First-principles data

crystal; theory; remark; result; lab value
Ti2Pd3 on Ga2AsSb(110); r²SCAN; -; specific interfacial energy 0.41 J m-2; -
2D heterostructure MgAl2S4/Sb2Te3; r2SCAN+rVV10 with HSE06 band edges; -; ΔE_c (MgAl2S4 relative to Sb2Te3) 1.504 eV; -
crystalline Hf3AlC4 electrode on amorphous HfO2, with 2 O/nm² at the interface; r²SCAN; a learned potential made the glass; "Φ_m of the separated electrode 4.732 eV; work of separation with slabs frozen at the interface geometry 4.295 J m-2"; -
junction between GaAs and Hg0.125Zn0.125Mg0.75S grown on GaAs(110); HSE06 with spin–orbit coupling; -; "ΔE_v (GaAs relative to Hg0.125Zn0.125Mg0.75S) 2.008 eV; calculated energy gap of GaAs 1.304 eV; calculated energy gap of Hg0.125Zn0.125Mg0.75S 3.322 eV"; -
GaN channel with an amorphous La0.7Ga0.3O1.5 dielectric; r2SCAN with hybrid band edges; "a learned potential made the glass; this method failed a lab check: barrier for electrons"; conduction-band offset ΔE_c (La0.7Ga0.3O1.5 relative to GaN) 1.537 eV; -
interface between Ni2Si and GaAs(001); r2SCAN with HSE06 band edges; "this method failed a lab check: a barrier's change between two contacts on one III–V crystal; this method failed a lab check: a barrier's change between two nitrides or other such compounds on Si or Ge"; "electron injection barrier 0.70 eV; hole injection barrier 0.52 eV"; -
XeF4(10-2) [P21/c]/Pb2ZrTiO6(100) [I4mm] [perovskite (110)] interface; r2SCAN+rVV10; -; minimum interfacial distance 1.97 Å; -
TiZn2 on AlAs(001); r2SCAN with HSE06 band edges; this method failed its lab check; "electron injection barrier 0.93 eV; hole injection barrier 1.06 eV"; -
amorphous B0.8Hf0.2O1.6 on GaN; dielectric-dependent PBE0; a learned potential made the glass; calculated gate dielectric bandgap 9.036 eV; -
Ni(111) coating on BaSO4(100); r2SCAN+rVV10; this method failed a lab check: a work of adhesion's change between two substrates; "W_sep 0.62 J m-2; min(W_sep, 2γ_metal) 0.62 J m-2; Young–Dupré contact angle 139 degrees"; -
Co3Hf on amorphous SiO2; r2SCAN with HSE06 band edges; "a learned potential made the glass; doubtful"; hole injection barrier 5.395 eV; -
Hf5Te4(110) [I4/m]/ZnO(11-20) [P63mc] interface; r2SCAN+rVV10; this method failed a lab check: work of separation; W_sep 1.29 J m-2; -
InGaP2(100) [P-4m2] [zincblende (110)]/GaAs(110) [F-43m] heterojunction; r2SCAN+rVV10; not checked against measurements; "ΔE_v (InGaP2 relative to GaAs) -0.33 eV; ΔE_c (InGaP2 relative to GaAs) 0.13 eV"; "the interface of Ga0.5In0.5P with GaAs: conduction band offset = 221 meV (Ga0.5In0.5P's edge is the higher, film, lattice-matched, from well depth fitted to low-temperature absorption spectrum, infrared intersubband absorption); the interface of GaAs with Ga0.5In0.5P: valence band offset = 0.3 eV (GaAs's edge is the higher)"
Gd2BiO2(103) [I4/mmm]/ZnTe(110) [F-43m]; r2SCAN+rVV10 with HSE06 band edges; "this method failed a lab check: a barrier's change between two metals on one substrate; 4f levels left out"; "electron injection barrier 1.45 eV; hole injection barrier 0.59 eV"; -
Pnma Co2Si(001) on F-43m InAs(110); r2SCAN+rVV10; -; "minimum interfacial distance 2.29 Å; interface dipole 0.28 eV"; -
In(101) [I4/mmm]/LaInO3(110) [Pnma]; r2SCAN+rVV10 with HSE06 band edges; this method failed a lab check: a barrier's change between two metals on one substrate; "electron injection barrier 1.39 eV; hole injection barrier 2.96 eV"; -
Ni3Au electrode on amorphous HfO2; r2SCAN with HSE06 band edges; "a learned potential made the glass; doubtful"; hole injection barrier 3.456 eV; -
YB12(110) [Fm-3m]/Gd2Sn2O7(110) [Fd-3m]; r2SCAN+rVV10 with HSE06 band edges; "this method failed a lab check: a barrier's change between two metals on one substrate; 4f levels left out"; "electron injection barrier 0.93 eV; hole injection barrier 3.63 eV"; -
Pm-3m RuAl(111) on R-3m B(10-11); r2SCAN+rVV10 with HSE06 band edges; this method failed a lab check: a barrier's change between two metals on one substrate; "electron injection barrier 1.37 eV; hole injection barrier 0.69 eV"; -
YCuS2(001) [Pnma]/GeSe(100) [Pnma] heterojunction; r2SCAN+rVV10 with HSE06 band edges; -; "ΔE_v (YCuS2 relative to GeSe) -1.06 eV; ΔE_c (YCuS2 relative to GeSe) 0.26 eV"; -
YSi on AlP(110); r2SCAN with HSE06 band edges; "this method failed a lab check: a barrier's change between two contacts on one III–V crystal; this method failed a lab check: a barrier's change between two nitrides or other such compounds on Si or Ge"; "electron injection barrier 0.63 eV; hole injection barrier 1.63 eV"; -
junction between GaP and In0.1875Al0.8125As0.625P0.375 grown on GaP0.8125Sb0.1875(001); HSE06 with spin–orbit coupling; -; "ΔE_c (In0.1875Al0.8125As0.625P0.375 relative to GaP) -0.117 eV; ΔE_v (GaP relative to In0.1875Al0.8125As0.625P0.375) 0.121 eV; calculated energy gap of GaP 1.857 eV; calculated energy gap of In0.1875Al0.8125As0.625P0.375 1.862 eV"; -
GaSb(110) [F-43m]/Bi4Si3O12(110) [I-43d] heterojunction; r2SCAN+rVV10 with HSE06 band edges; -; ΔE_v (GaSb relative to Bi4Si3O12) 2.98 eV; -
TiN(100) [Fm-3m]/CaPdF6(01-12) [R-3] interface; r2SCAN+rVV10; this method failed a lab check: work of separation; W_sep 3.73 J m-2; -